Calculated properties

HSE run on CaLaSe2 (R-3m) finished: density of states within about 0.2 eV of the Fermi level = 0.345 states/eV per atom, mean Fermi velocity = 6.560 10⁵ m/s
mBEEF run on ReRh2 (Cmcm) finished: density of states within about 0.2 eV of the Fermi level = 0.582 states/eV per atom
r²SCAN+SOC run on Zr5TaSi4 (P4/m) finished: density of states within about 0.2 eV of the Fermi level = 0.597 states/eV per atom
WC run on La2AgIn3 (P3m1), at 3 GPa finished: density of states within about 0.2 eV of the Fermi level = 0.246 states/eV per atom
HSE run on CoMn7 (Fm-3m) finished: density of states within about 0.2 eV of the Fermi level = 0.526 states/eV per atom, spin polarisation near the Fermi level = -57.38 %, largest spin moment on one atom = 4.249 μB
GGA-PBEsol run on Ti5Ga (Cmmm), +3% uniaxial strain along [001], other dimensions held finished: density of states within about 0.2 eV of the Fermi level = 1.316 states/eV per atom, energy relative to the unstrained cell = 7.027 meV/atom, uniaxial stress, positive in tension = 4.396 GPa
TM run on white tin (Sn), -3.6% uniaxial strain along [100], other dimensions held finished: density of states within about 0.2 eV of the Fermi level = 0.426 states/eV per atom, mean Fermi velocity = 13.43 10⁵ m/s, uniaxial stress, positive in tension = -1.925 GPa
r²SCAN run on Ir2PdLi3 (Cmmm), on the lattice of Ir2PdZn3 finished: density of states within about 0.2 eV of the Fermi level = 0.836 states/eV per atom
r²SCAN+SOC run on La2Pt4ZnAg3 (C222), +1% biaxial strain in the (100) plane finished: density of states within about 0.2 eV of the Fermi level = 0.348 states/eV per atom, energy relative to the unstrained cell = 2.058 meV/atom, mean in-plane stress, positive in tension = 1.645 GPa
r²SCAN run on delta′-NbN, +1.5% uniaxial strain along [1-100] finished: density of states within about 0.2 eV of the Fermi level = 0.185 states/eV per atom, mean Fermi velocity = 4.563 10⁵ m/s, energy relative to the unstrained cell = 3.867 meV/atom, uniaxial stress, positive in tension = 7.641 GPa
r²SCAN run on MgTa2C (R3m) finished: density of states within about 0.2 eV of the Fermi level = 0.352 states/eV per atom, mean Fermi velocity = 3.281 10⁵ m/s, Drude plasma energy (mean over directions) = 2.685 eV, Drude plasma energy (in the basal plane) = 2.562 eV, Drude plasma energy (along c) = 2.916 eV, resistivity times mean free path, ρλ (mean over directions) = 28.64 10⁻¹⁶ Ω m²
HSE run on LuZrTi2P2 (I4mm), -0.75% biaxial strain in the (001) plane finished: density of states within about 0.2 eV of the Fermi level = 0.454 states/eV per atom, energy relative to the unstrained cell = 1.756 meV/atom, mean in-plane stress, positive in tension = -2.346 GPa
HISS run on SrCuRuGe2 (I-4m2) finished: density of states within about 0.2 eV of the Fermi level = 0.467 states/eV per atom
WC run on MgYAlPb2 (P3m1) finished: density of states within about 0.2 eV of the Fermi level = 0.214 states/eV per atom
HSE run on FeB-type HfSi finished: density of states within about 0.2 eV of the Fermi level = 0.132 states/eV per atom
HSE run on A15 Nb3Si (Pm-3n), +3% biaxial strain in the (001) plane finished: density of states within about 0.2 eV of the Fermi level = 0.858 states/eV per atom